Within revTPSS, Ti2PbBaO6 (I4mm, No. 107) (remark: doubtful) is found to have a harmonic mean of the directional hole effective masses of 0.886 m_0.